First-principles data

formula & case & functional & remark & E_elec(PC) rel. to isolated reactants [kJ mol⁻¹] \\
\hline
cleavage of the Ta–O bond by H3PO4 in water for the TaO(OH)2-OTaO(OH)2 cluster model of Ta2O5 & 3 additional explicit H₂O, etchant at 1 mol L⁻¹, path starting with binding of the new group at the metal center & ωB97M-V/SMD//B3LYP-D4 & this method missed its lab check; includes the metal's uptake of water; the metal may hold too few waters; forms with a further bridge, which can be much lower, were left out & -157.4 \\
hydrolytic splitting of the Ge–Ge bond of the Ge model cluster Ge(GeH3)(OH)2-GeH3 in water with the help of NH3 & 3 extra explicit H2O, [etchant] = 1 M, associative pathway & ωB97M-V/SMD//B3LYP-D4 & this method missed its lab check & -46.4 \\
aqueous Si(OSiH3)2(NH2)-NHSiH3 + H3PO4 reaction (Si–N cleavage, silicon oxynitride cluster model) & 3 extra explicit H2O, [etchant] = 1 M, associative pathway & ωB97M-V/SMD//B3LYP-D4 & this method missed its lab check & -104.5 \\
oxidation of Si(OH)3-SiH3 (a cluster analogue of silicon) at its Si-Si linkage by H2O2 plus HCl in aqueous media & 3 extra explicit H2O, preassociated etchant at 1 mol/L, multistep oxidation & ωB97M-V/SMD//B3LYP-D4 & this method missed its lab check & -608.4 \\
breaking of the Si-N bond by F⁻(aq) in silicon nitride modeled as the cluster Si(NH2)2F-NHSiH3 & 6 extra explicit H2O, [etchant] = 1 M, associative pathway & ωB97M-V/SMD//B3LYP-D4 & this method missed its lab check & -90.1 \\
reaction of the OH⁻ anion with Si(OH)3–NHSi(CH3)3 (model compound for SiCN) that cleaves the Si–N linkage in water & 3 extra explicit H2O, [etchant] = 1 M, associative pathway & ωB97M-V/SMD//B3LYP-D4 & this method missed its lab check & -115.3 \\
Si-Si oxidation in the Si(OH)3-SiH3 silicon cluster model by H2O2(aq) & extra explicit H2O: 2, etchant: 1 mol/L, reaction type: multistep oxidation & ωB97M-V/SMD//B3LYP-D4 & this method missed its lab check & -596.3 \\
the aqueous cleavage of the Sn-O bond of Sn(OH)3-OIn(OH)2(H2O) (a cluster model of an oxide of In, Ga, Zn or Sn, such as IGZO or ITO) by HF2⁻ & 3 further explicit waters, etchant at 1 mol/L, a path on which the metal first binds the new group & ωB97M-V/SMD//B3LYP-D4 & this method missed its lab check; includes the metal's uptake of water; the metal may hold too few waters; forms with a further bridge, which can be much lower, were left out & -176.3 \\
the aqueous cleavage of the B-O bond of B(OH)2-OB(OH)2 (a cluster model of B2O3) by acid hydrolysis with H3O⁺ & 3 further explicit waters, etchant at 1 mol/L, associative path & ωB97M-V/SMD//B3LYP-D4 & this method missed its lab check; probably too high, as the hydronium must stay beside the bond & -39.3 \\
aqueous cleavage of the Si-O bond of Si(OSi(OH)3)2F-OSi(OH)3 (a cluster model of SiO2) by acid hydrolysis with H3O⁺ & 3 extra explicit H2O, [etchant] = 1 M, associative pathway & ωB97M-V/SMD//B3LYP-D4 & this method missed its lab check; probably too high, as the hydronium must stay beside the bond & -27.9 \\
the aqueous cleavage of the Si-N bond of Si(OH)3-NHSiH3 (a cluster model of silicon nitride) by F⁻ & 1 further explicit water, etchant at 1 mol/L, associative path & ωB97M-V/SMD//B3LYP-D4 & this method missed its lab check; with so few waters the separated reactants lie too high, so the etchant seems too reactive & -74.1 \\
H3O⁺-mediated Ge–O bond hydrolysis in GeCl(OH)2–OGeH3 (GeO2 cluster model) in aqueous solution & 3 extra explicit H2O, [etchant] = 1 M, associative pathway & ωB97M-V/SMD//B3LYP-D4 & this method missed its lab check & -35.7 \\
cleavage of the Y–O bond by H3PO4 in water for the YCl2(H2O)-OY(OH)2(H2O) cluster model of Y2O3 & 3 additional explicit H₂O, etchant at 1 mol L⁻¹, path starting with binding of the new group at the metal center & ωB97M-V/SMD//B3LYP-D4 & this method missed its lab check; includes the metal's uptake of water; the metal may hold too few waters; forms with a further bridge, which can be much lower, were left out & -242.9 \\
the aqueous cleavage of the Si-O bond of Si(OSiH3)3-OH (a cluster model of SiO2) by HF & 3 further explicit waters, etchant at 1 mol/L, associative path & ωB97M-V/SMD//B3LYP-D4 & this method missed its lab check & -49.4 \\
wet-etch step in which aqueous HF2⁻ and NH4⁺ together break the Ge-Si bond of the SiGe model Ge(SiH3)(OH)2-SiH3 & 1 M pre-complexed etchant, +3 explicit H2O, associative route & ωB97M-V/SMD//B3LYP-D4 & this method missed its lab check & -88.0 \\
aqueous cleavage of the Si-O bond of Si(OH)3-OCH3 (a cluster model of deposited SiO2) by water & associative mechanism, in pure water, 3 extra water molecules treated explicitly & ωB97M-V/SMD//B3LYP-D4 & this method missed its lab check & -46.5 \\